Computed values

Crystal & Space group & System & Theory & Calculated energy gap [eV] \\
\hline
BaZnGa & Pnma & (010) slab, 7.3 Å film & vdW-DF-cx & 0.0 \\